Computed values

Within optB86b-vdW, Ge1 I2 Te3 (P-3m1) is found to have a density ρ of 5.62 g/cc and an energy relative to competing phases of 49 meV/atom. paraelectric LiTaO3 was studied in r2SCAN+rVV10, where its calculated VBM–CBM gap equals 3.8 eV. Experimentally, LiTaO3 (R3c) has a band gap of 4.7 eV. KGa2AsSe2 (P-4m2) was studied in r2SCAN+rVV10, where its density ρ equals 4.58 g/cc and its atomisation energy per atom equals 3.43 eV per atom. tetragonal BiOI (P4/nmm) was studied in r2SCAN+D4, where its conduction-band density of states effective mass equals 0.82 mₑ, its closest approach in energy of the next band to the lowest conduction band in the vicinity of the CBM equals 0.62 eV, its lightest principal electron mass equals 0.21 mₑ, its heaviest principal electron mass equals 31.04 mₑ, its CB to CB+1 separation ΔE at the CBM k-point equals 0.73 eV and its valence-band DOS effective mass equals 3.90 mₑ. Within r2SCAN, Sr2In5Al (P4/mmm) is found to have a density ρ of 5.93 g/cc, an energy relative to competing phases of 173 meV/atom, an atomisation energy per atom of 2.70 eV per atom and a N(E_F) of 0.41 per eV per atom. Al1 C2 Li1 N4 (C2/m) was studied in r2SCAN, where its static k value equals 9. CsTlSe (P63mc) was studied in r2SCAN, where its volume equals 41 Å³/atom. Within HSE06, As1 K1 Sr1 (P63/mmc) is found to have a calculated VBM–CBM gap of 1.1 eV. Al1 Ca1 N3 Sn1 (R3m) was studied in r2SCAN, where its density ρ equals 5.10 g/cc, its energy relative to competing phases equals 138 meV/atom and its atomisation energy per atom equals 4.69 eV per atom. Within r2SCAN, H3 Rh1 Sc1 (Cmcm) is found to have a density ρ of 5.77 g/cc, an energy relative to competing phases of -98 meV/atom, an atomisation energy per atom of 3.93 eV per atom and a N(E_F) of 0.12 per eV per atom. F1 H2 Li3 (Cmc21) was studied in r2SCAN, of the electrons alone, at long wavelengths, where its refractive index equals 1.599 and its birefringence equals 0.086. Ge1 Mg2 Pt1 (P63/mmc) was studied in r2SCAN, where its width of the energy window where the principal components of Re ε differ in sign equals 0.00 eV, its chroma C* equals 3, its CIE 1976 lightness (L*) equals 78, its CIE a* equals -1, its CIELAB yellow-blue coordinate b* equals 2 and its lowest of the three principal plasma energies equals 2.21 eV. Within anisotropic Eliashberg theory in PBEsol, Ru2 Sc1 (P63/mmc) is found to have a T_c obtained by solving the anisotropic Eliashberg equations of 7.6 K. In experiments on it, the superconducting temperature is 1.67 K (C14). Within r2SCAN, N1 Sr3 Zn1 (Pm-3m) is found to have a formation energy from the elements of -0.4 eV per atom. Be1 N1 V3 (Cmcm) was studied in r2SCAN, where its density ρ equals 5.60 g/cc, its energy relative to competing phases equals -12 meV/atom, its atomisation energy per atom equals 5.27 eV per atom and its N(E_F) equals 0.47 per eV per atom. Within Boltzmann equation in r2SCAN, pyrochlore Y2Ge2O7 (temperature: 300, grain: 20) is found to have a κ_l,avg (300 K, phonon BTE, r2SCAN) of 7.63 W/(m·K), a r2SCAN BTE phonon thermal conductivity κ_ph in the direction of poorest heat conduction at room temperature of 7.63 W/(m·K), a ratio of κ_L in the most conductive direction to that in the least conductive at room temperature (Boltzmann transport, r²SCAN) of 1.00, a ⟨Γ/ω⟩ (phonon BTE, r2SCAN, 300 K) of 2.3 %, a coherence fraction κ_C/(κ_P + κ_C) at room temperature from r2SCAN BTE calculations of 8 % and a lattice contribution to the thermal conductivity κ_lat (300 K, 20 nm grains, r2SCAN) of 2.9 W/(m·K). Within PBEsol, layered LiTiO2 is found to have a density ρ of 4.08 g/cc and a N(E_F) of 0.39 per eV per atom. In experiments on LiTiO2 (Fm-3m), the density is 3.8 g/cm³ (powder, cubic, disordered Li and Ti). CsPdPtSe3 (C2/m) (gap: own, wavelength: 589, thickness: 500) was studied in r2SCAN+rVV10 with independent particles and r2SCAN+rVV10's gap, at long wavelengths, where its static refractive index in the independent-particle approximation equals 3.45 and its long-wavelength birefringence in the independent-particle approximation equals 1.008. Ag2 H3 Li3 (I4/mmm) was studied in vdW-DF3-opt2, where its magnetization M equals 0.0 μ_B/atom. InGeI4F2 (P3) was studied in r2SCAN+rVV10, where its calculated VBM–CBM gap equals 2.0 eV. Within a learned potential, harmonic, on a structure that the potential relaxed and DFT didn't, Ge2 Nb2 Ti1 (Pmc21) (element: Ge) is found to have a wavenumber of the lowest-lying q = 0 optical phonon computed with an ML potential (negative for an unstable mode) of 112 cm-1, a highest Γ-point phonon frequency without LO-TO splitting (machine-learning potential) of 314 cm-1, a phonon ω_min over cell-doubling q (ML potential, < 0 if imaginary) of 78 cm-1, an imaginary soft-mode frequency from an ML potential (most negative value, 0 if none) of 0 cm-1, a maximum phonon frequency (machine-learning potential) of 331 cm-1 and an average phonon frequency from a machine-learning interatomic potential of 205 cm-1. Within r2SCAN, Au1 Ca3 Na2 Sb3 (Amm2) is found to have a high-frequency dielectric constant ε_∞ (r2SCAN) of 11.03. AgI (F-43m) was studied in an optimally tuned hybrid (PBE-based), where its tuned short-range exact-exchange mixing parameter equals 34.7 % and its position variance ⟨r²⟩ − ⟨r⟩² of the tuning Wannier function equals 5.78 Å². B1 O3 Tl3 (P63/m) was studied in HSE06, where its calculated VBM–CBM gap equals 2.1 eV.